Task: estimate the rSCAN result for the Ag-Cu-Sn compound Ag5CuSn2 (space group Pmm2, No. 25).
Answer: density of states within about 0.4 eV of the Fermi level 0.263 states/eV per atom

Task: estimate the vdW-DF2 result for SrPt2 (space group Fd-3m) (remark: doubtful).
Answer: density of states within about 0.4 eV of the Fermi level 0.539 states/eV per atom

Task: estimate the DFT (PBEsol) result for Fe3Ni (space group P4/mmm).
Answer: density of states within about 0.4 eV of the Fermi level 1.097 states/eV per atom, spin polarisation near the Fermi level -47.04 % and largest spin moment on one atom 2.592 μB

Task: estimate the DFT-LDA result for NbWS2Te2 (space group P3m1, No. 156) (remark: doubtful).
Answer: density of states within about 0.4 eV of the Fermi level 0.467 states/eV per atom

Task: estimate the DFT (PBE) result for Fe2CoAg (space group Pmmm).
Answer: density of states within about 0.4 eV of the Fermi level 0.827 states/eV per atom, spin polarisation near the Fermi level -57.71 % and largest spin moment on one atom 2.694 μB

Q: What does revTPSS give for the Y-Ag-Mg-Sn compound Y2Ag2MgSn (space group P3m1, No. 156) (superlattice period 1 + 1)?
A: The density of states within about 0.4 eV of the Fermi level is 0.685 states/eV per atom.

Task: estimate the DFT (PBEsol) result for TaVCN (space group P3m1, No. 156).
Answer: density of states within about 0.4 eV of the Fermi level 0.598 states/eV per atom

Q: What does DFT (PBEsol) give for zirconium ruthenium carbide (ZrRu3C) (space group Pm-3m, No. 221)?
A: The density of states within about 0.4 eV of the Fermi level is 0.351 states/eV per atom.

Q: What does DFT (r2SCAN) give for HfZrCN (space group Pm, No. 6) (superlattice period 2 + 2)?
A: The density of states within about 0.4 eV of the Fermi level is 0.234 states/eV per atom.

Q: What does PW91 give for tantalum niobium nitride (TaNb5N6) (space group P-62m, No. 189)?
A: The density of states within about 0.4 eV of the Fermi level is 0.198 states/eV per atom.

Task: estimate the WC result for hafnium titanium carbide (HfTiC2) (space group C2/m, No. 12).
Answer: density of states within about 0.4 eV of the Fermi level 0.165 states/eV per atom

Q: What does DFT (PBEsol) give for ScTaRuFe (space group P4mm)?
A: The density of states within about 0.4 eV of the Fermi level is 0.434 states/eV per atom.